Calculated properties

compound, space group, case, functional, largest lasting moment of a d shell in the paramagnet [μB], largest instantaneous moment of a d shell [μB], mass enhancement of the quasiparticles
Mo1 Se2 Te4 V2, No. 156, in the Nb2MoSe2Te4 lattice, PBEsol+DMFT, 0.798, 2.010, 1.817